Simulation summary

Experiment gives Mn3Ge (D0_19, P63/mmc) an ordered moment of 2.4 μB (for Mn, 77 K, composition Mn3.4Ge). HSE gives Mn3Ge in Pm-3n, cubic a density of states N(E) averaged over approximately EF ± 0.4 eV of 0.387 states/eV per atom, a spin polarization around the Fermi energy of 0.10 % and a maximum local spin moment of 4.148 μB. PBEsol+SOC predicts that a zirconium-for-uranium substitution (next to 2 Fe and 12 Si) in U3Fe2Si7 in P2/m, monoclinic (1 of 6 replaced) (remark: doubtful) has a density of states N(E) averaged over approximately EF ± 0.4 eV of 1.190 states/eV per atom, a net spin magnetic moment per cell of 3.939 μB, a maximum local spin moment of 1.006 μB and a maximum magnitude of the site-projected orbital moment of 1.395 μB. GGA-PBEsol predicts that a neutral carbon monovacancy (site 2 of 2) in Hf8C3N2 in C2/m, monoclinic (26-site supercell) has a density of states N(E) averaged over approximately EF ± 0.4 eV of 0.513 states/eV per atom. r²SCAN predicts that NbW2Mo3Co7 in R3m has a density of states N(E) averaged over approximately EF ± 0.4 eV of 1.050 states/eV per atom, a spin polarization around the Fermi energy of -21.70 % and a maximum local spin moment of 1.877 μB. r²SCAN predicts that a neutral titanium-on-tungsten antisite (site 1 of 3) in TiTa6W5 in Immm, orthorhombic (24-site supercell) has a density of states N(E) averaged over approximately EF ± 0.4 eV of 0.924 states/eV per atom. LDA gives La6BiSe5 in C2/m, monoclinic a density of states N(E) averaged over approximately EF ± 0.4 eV of 0.502 states/eV per atom. r²SCAN predicts that Ca3LaGe2 in Pmc21 has a density of states N(E) averaged over approximately EF ± 0.4 eV of 0.699 states/eV per atom. GGA-PBEsol predicts that a neutral palladium-on-silicon antisite (6-fold site) in Pd2AuSi4 in R-3m, rhombohedral (28-site supercell) has a density of states N(E) averaged over approximately EF ± 0.4 eV of 0.345 states/eV per atom. HISS predicts that a neutral tin monovacancy (site 2 of 6) in CdSn6ZnO8 in Pm, monoclinic (32-site supercell) has a density of states N(E) averaged over approximately EF ± 0.4 eV of 0.035 states/eV per atom. r²SCAN predicts that a scandium-for-strontium substitution in SrCaZn2Sn2 in P3m1, trigonal (1 of 4 replaced) has a density of states N(E) averaged over approximately EF ± 0.4 eV of 0.258 states/eV per atom. HSE12 predicts that Ti6PdAu in Pm-3, cubic has a density of states N(E) averaged over approximately EF ± 0.4 eV of 0.710 states/eV per atom. HSE12 predicts that Ag substituting for Cu (4-fold site) in Y2Cu3GaGe4 in C222 (1 in 9) has a density of states N(E) averaged over approximately EF ± 0.4 eV of 0.136 states/eV per atom.